Computed values

Calculations on Zr3AlC2 MAX phase (P63/mmc) with DFT-r2SCAN yield a ΔEf of -0.9 eV per atom. Calculations on Pb7PtI16 (C2/m, monoclinic) (nonmagnetic calculation) with rev-vdW-DF2 yield a ΔEf of -0.5 eV per atom. With DFT-PBE, we obtain for half-Heusler LaPtBi (F-43m, cubic) a ΔEf of -1.0 eV per atom. With DFT-r2SCAN, we obtain for InAlS3 (I4_1/amd, tetragonal) a ΔEf of -1.0 eV per atom.